Simulation summary

crystal, space group, case, functional, remark, result
rhombohedral Al7Te10, R32, +1% biaxial strain in the (10-10) plane, PBEsol, -, elastic strain energy 0.855 meV per atom; direction-averaged in-plane stress σip (positive for tension) 0.461 GPa; direction-averaged hole mass mh (harmonic mean) 3.170 m0
trigonal Sn3SiGe4, P3m1, +1% uniaxial strain along [0001], GFN1-xTB (tight binding), -, elastic strain energy 0.800 meV per atom; uniaxial normal stress (compression negative) 0.788 GPa
orthorhombic MgZnO2, Pmc2_1, -2% uniaxial strain along [100], PBEsol, -, elastic strain energy 1.883 meV per atom; uniaxial normal stress (compression negative) -2.530 GPa
tetragonal NbOCl3 (niobium(V) oxychloride), P-42_1m, +2.4% uniaxial strain along [100], r²SCAN+D3(BJ), -, elastic strain energy 0.281 meV per atom; uniaxial normal stress (compression negative) 0.268 GPa
cubic diamond (carbon), -, +1% biaxial strain in the (110) plane, AIREBO (force field), -, elastic strain energy 4.647 meV per atom; direction-averaged in-plane stress σip (positive for tension) 12.88 GPa
tetragonal BaNi2As2, I4/mmm, -2.4% uniaxial strain along [110], MACE-MPA-0 (machine-learned potential), -, elastic strain energy 1.620 meV per atom; uniaxial normal stress (compression negative) -1.092 GPa
Cd5Se2Te3, R3m, +2.25% shear strain between [1-100] and [11-20], PBEsol+D3, -, elastic strain energy 0.655 meV per atom; tangential stress 0.324 GPa
rhombohedral SnGeSi12, R3m, -1.5% biaxial strain in the (0001) plane, PBEsol, -, elastic strain energy 5.978 meV per atom; direction-averaged in-plane stress σip (positive for tension) -3.061 GPa
Hf5Zr2N7, C2/m, -1% biaxial strain in the (010) plane, PET-OMAD-S (machine-learned potential), -, elastic strain energy 3.741 meV per atom; direction-averaged in-plane stress σip (positive for tension) -5.200 GPa
3C-SiC, F-43m, +3% biaxial strain in the (110) plane, PET-OMat-S (machine-learned potential), -, elastic strain energy 29.84 meV per atom; direction-averaged in-plane stress σip (positive for tension) 14.38 GPa
orthorhombic GaInAsSb, Pmm2, +4.5% shear strain between [100] and [010], vdW-DF-C09, -, elastic strain energy 3.199 meV per atom; tangential stress 0.795 GPa
tetragonal InAlP2, P-4m2, +2% biaxial strain in the (001) plane, PBEsol, -, elastic strain energy 5.672 meV per atom; direction-averaged in-plane stress σip (positive for tension) 1.971 GPa
monoclinic Sc2InGaO6, Cm, "+2.4% biaxial strain in the (001) plane, other dimensions held", SevenNet-0+D3(BJ) (machine-learned potential), -, elastic strain energy 13.18 meV per atom; direction-averaged in-plane stress σip (positive for tension) 6.696 GPa
cubic SrTiO3, Pm-3m, -4.5% biaxial strain in the (001) plane, rigid-ion Morse (force field), -, elastic strain energy 45.87 meV per atom; direction-averaged in-plane stress σip (positive for tension) -14.63 GPa
orthorhombic NaSrTa2O6, Cmmm, +1% biaxial strain in the (001) plane, PET-OMAD-S (machine-learned potential), doubtful, elastic strain energy 2.203 meV per atom; direction-averaged in-plane stress σip (positive for tension) 3.060 GPa
orthorhombic Sc3AlN4, Cmmm, "+2% uniaxial strain along [001], other dimensions held", PBEsol, -, elastic strain energy 5.723 meV per atom; uniaxial normal stress (compression negative) 8.555 GPa